Computed values

- rhombohedral La₂FeScO₆ (lanthanum iron scandium oxide) (R3̄): r2SCAN+U crystal density 6.18 g/cm^3, E_hull (compound itself excluded from the hull) 31 meV per atom
- orthorhombic MnO (manganese oxide) (Pmn2₁): r2SCAN+U E_f -1.9 eV per atom; vs experiment: MnO (Fm-3m): formation enthalpy -96.5 kcal/mol, or -2.09 eV/atom (291 K)
- RbBi2F7 (P1): DFT (r2SCAN) net magnetization 0.0 Bohr magnetons per atom
- vacancy-ordered double perovskite Rb2PdBr6 (Fm-3m): hybrid DFT (HSE06) computed E_gap 1.2 eV
- Na2CaC (Fm-3m): r2SCAN+rVV10 crystal density 2.41 g/cm^3, cohesive energy per atom 2.06 eV per atom
- MnZn2 (Fd-3m): DFT-PBE crystal density 7.11 g/cm^3, E_hull (compound itself excluded from the hull) 112 meV per atom, cohesive energy per atom 1.95 eV per atom, density of states at the Fermi level 0.39 per eV per atom
- orthorhombic Pb(OH)₄ (Fdd2): r2SCAN+rVV10 computed E_gap 1.3 eV
- tetragonal Ta-Ni-Zn compound Ta₂Ni₉Zn (I4/mmm): DFT-PBEsol atomic volume 12 Å^3/atom
- hexagonal TiTcSi (titanium technetium silicide) (P6̄2m): DFT (r2SCAN) largest atomic magnetic moment 0.20 μB, saturation magnetic polarisation J_s 0.10 T, magnitude of the spin polarization at the Fermi level 1 %, ferromagnetic stabilization energy relative to the lowest competing magnetic order 5 meV per magnetic atom
- tetragonal ZnAl₂S₄ (zinc aluminum sulfide) (P4̄2c): DFT (r2SCAN) E_f -0.9 eV per atom
- tetragonal Mg₄Ni₂U₂O₁₁ (magnesium nickel uranium oxide) (P4/mmm): r2SCAN+U computed E_gap 1.4 eV
- Ba2Pt (R-3m): r2SCAN+rVV10 atomic volume 44 Å^3/atom
- monoclinic RaSrAt₄ (P2₁/m): the RPA on the volume (on PBEsol's orbitals) equilibrium volume V_0 within the random phase approximation (RPA) 49.37 Å^3/atom
- Bi3SbI2Br2 (Cm): hybrid DFT (HSE06) computed E_gap 1.0 eV
- cubic LiTl₃Br₆ (lithium thallium bromide) (Fm3̄m): r2SCAN+rVV10 E_f -0.9 eV per atom
- tetragonal BaAgZnSb₂ (barium silver zinc antimonide) (P4/nmm): DFT (r2SCAN) net magnetization 0.0 Bohr magnetons per atom